Computed values

Task: estimate the r2SCAN meta-GGA result for an O vacancy holding one H (charge 0; as H on metal; the missing O was bonded to 3 Ga; nearest metals Ga at 1.7 Å, Ga at 2.0 Å, Ga at 2.0 Å, Zn at 3.5 Å and Ga at 3.5 Å) in amorphous oxide of Ga and Zn in the atomic ratio 2:1 (remark: not checked against measurements; a learned potential made the glass; this form is never the stable one in HSE06).
Answer: square root of the second central moment of the full EPR spectrum due to In, Ga and H hyperfine interactions 92.6 mT, standard deviation of the complete electron paramagnetic resonance line shape from hyperfine coupling to all indium, gallium and hydrogen nuclei but the single largest contributor 30.9 mT and fractional spin participation ratio in a supercell of approximately 170 atoms 0.044

Q: What does TASK give for a near-interface Ga vacancy, SiO2 on (1-100) GaN (6.2 Å deep in GaN, measured from interface 2, 4-fold coordinated by N) (remark: one site in one model; the defect moves or rebonds away from this site; a broken-symmetry spin state; the same calculation in HSE06 missed its lab check)?
A: The U_eff (q = +2) is -0.48 eV and the U_eff (q = +1) is 0.40 eV.

Q: What does r2SCAN with a full core hole give for an O atom (neighbours Ga at 1.87 Å (which has 4 O), Ga at 1.89 Å (4 O), Ga at 1.93 Å (4 O); 1.67 Å from the defect) at an O vacancy (charge +2; the missing O was bonded to 1 In and 2 Ga; nearest metals Ga at 2.0 Å, Ga at 2.1 Å, In at 2.2 Å, Ga at 3.3 Å and Ga at 3.5 Å) in amorphous oxide of In and Ga in the atomic ratio 1:2 (remark: such values missed their lab check; a learned potential made the glass)?
A: The chemical shift of the O K absorption edge onset vs. the same atom with the defect absent is 0.17 eV and the O K-edge XAS centroid shift vs. the same atom in the defect-free structure is -0.37 eV.

Q: What does HISS give for Mn on In's site in zinc-blende InP (F-43m) (net spin 4 μB at charge 0 and 5 μB at charge -1)?
A: The mass-weighted lattice relaxation ΔQ between the 0 and -1 charge states is 1.25 amu^½ Å and the max. atomic displacement, 0/-1 is 0.05 Å.